Computed values

PET-MAD-S 1.6 (machine-learned potential) gives Hg2Zn3S4Se [I-4m2, tetragonal] a lowest optical phonon at the zone centre (negative if imaginary) of 21.65 cm⁻¹.

hybrid DFT (HSE06) gives Pb3Sn2HgS6 [C2/m, monoclinic] a calculated smallest direct gap of 0.722 eV and a hole mass (harmonic mean over directions) of 0.170 m_e.

DFT (PBEsol) predicts that K2CdPb [Cmcm, orthorhombic] has a density of 4.406 g/cm³, a mean distance to the nearest neighbour of 3.281 Å, a lattice constant a of 10.92 Å, a lattice constant b of 8.555 Å, a lattice constant c of 6.421 Å and a mean distance from the K site to its 15 nearest neighbours of 4.013 Å.

MACE-MPA-0 (machine-learned potential) predicts that TiPdSi2 [P4/mmm, tetragonal] ((001)-plane biaxial strain: -1%) has a volume of 13.9 Å³/atom.

MS-PBEl predicts that Eu2InBi5 [I4/mmm, tetragonal] (remark: not the ground state; doubtful: it includes the strain energy of another functional's geometry) has a formation energy of -0.52 eV/atom.

hybrid DFT (HSE06) predicts that CdSiO3 [R-3, rhombohedral] has a formation energy of -2.10 eV/atom. Experiment gives CdSiO3 (phase not stated) a formation enthalpy of -1189 kJ/mol (298 K).

DFT (PBEsol) gives Ba2SrMnO6 [Fm-3m, cubic] a density of states within about 0.2 eV of the Fermi level of 0.696 states/eV per atom, a spin polarisation near the Fermi level of 78.19 % and a largest spin moment on one atom of 1.142 μB.

DD-r2SCANH predicts that Zn2SnGeN4 [Pmn2_1, orthorhombic] has a calculated band gap of 2.05 eV.

PET-OMat-S (machine-learned potential) gives MnTiSb2 [P-3m1, trigonal] (cell parameters taken from MnHfSb2) a shear modulus (Hill average) of 39.10 GPa, a Young's modulus (Hill average) of 90.61 GPa, an elastic constant C11 of 87.08 GPa, an elastic constant C12 of 23.74 GPa, an elastic constant C13 of 26.81 GPa and an elastic constant C33 of 70.59 GPa.

DFT (r2SCAN) gives Y3As2Bi [P-3m1, trigonal] a density of states within about 0.4 eV of the Fermi level of 0.153 states/eV per atom.

DFT (r2SCAN) gives Ba2Mg2Sb2O [I4/mmm] a mean electron effective mass of 0.14 m_e.

DFT (r2SCAN) predicts that HgBeP [P63/mmc] (on the lattice of NaBeP) has a calculated band gap of 0.00 eV.

SCAN+rVV10 predicts that CuNb2Sb3 [P-4m2] has a calculated band gap of 0.00 eV.

DFT (r2SCAN) gives SrLaAgSTe2 [Cmcm] a lattice constant a of 4.467 Å, a lattice constant b of 14.65 Å, a lattice constant c of 10.95 Å, a density of 5.763 g/cm³ and a mean distance to the nearest neighbour of 2.825 Å.

GFN1-xTB (tight binding) gives anatase TiO2 [I4_1/amd, tetragonal] (strained +2.25% in shear between [001] and [110]) (remark: doubtful) a hole mass (harmonic mean over directions) of 1.230 m_e. As measured, unstrained TiO2 (anatase, I41/amd) has a hole mass of 0.8 m_e (298 K).

DFT (r2SCAN) predicts that HgGaSbTe [R3m, rhombohedral] has a lattice constant a of 4.455 Å, a lattice constant c of 22.31 Å, a density of 6.751 g/cm³ and a mean distance to the nearest neighbour of 2.685 Å.

DFT (PBEsol) gives Rb3KCu2As2 [Pm] a volume of 29.4 Å³/atom.

HSE12s predicts that V8Re [I4/mmm, tetragonal] has a calculated band gap of 0.00 eV.

PET-MAD-S 1.6 (machine-learned potential) predicts that CaTiF6 [Fm-3m, cubic] (+2% (001) biaxial strain, out-of-plane dimension fixed) has an energy relative to the unstrained cell of 7.459 meV/atom and a mean in-plane stress, positive in tension of 3.182 GPa.

HSE03 predicts that ZrTiV3Ir [R3m, rhombohedral] has a density of states within about 0.2 eV of the Fermi level of 0.347 states/eV per atom.

DFT (PBEsol) predicts that Zr3Ni4Ge4 [Immm, orthorhombic] ((001)-plane biaxial strain: +2.4%) has a density of states within about 0.4 eV of the Fermi level of 0.447 states/eV per atom, an energy relative to the unstrained cell of 16.71 meV/atom and a mean in-plane stress, positive in tension of 7.496 GPa.

DFT (r2SCAN) predicts that Mg5Pt6Al [Immm, orthorhombic] has a density of states within about 0.4 eV of the Fermi level of 0.216 states/eV per atom, a shear modulus (Hill average) of 73.97 GPa, a Young's modulus (Hill average) of 190.3 GPa, a Poisson's ratio (Hill average) of 0.286, a longitudinal speed of sound in a polycrystal of 4.536 km/s and a transverse speed of sound in a polycrystal of 2.483 km/s.

hybrid DFT (HSE06) predicts that RbAu2PSe4 [I222, orthorhombic] has a lattice constant a of 6.437 Å, a lattice constant b of 8.527 Å, a lattice constant c of 9.014 Å, a density of 5.546 g/cm³, a mean distance to the nearest neighbour of 2.464 Å and a shortest distance from Se to its first shell of neighbours of 2.233 Å.

DFT (PBEsol) gives AgAuBi8 [C222, orthorhombic] (cell parameters taken from AgAuSn8) a reflectance at 589 nm of 71.01 %, a refractive index at 589 nm of 2.942, an extinction coefficient at 589 nm of 5.006, a refractive index at 193 nm of 0.743 and an extinction coefficient at 193 nm of 2.271.